rev-vdW-DF2 gives a neutral Hf interstitial (Hf_i) in trigonal Hf4 S9 Se1 Zr1 (P3m1) (60-atom cell) (remark: doubtful) a net spin moment of the cell of 0.004 μB.
HSE12 gives a free-standing 2D crystal of rhombohedral Sc1 Se3 Si1 (R-3) (4 layers) a calculated band gap of 2.4 eV.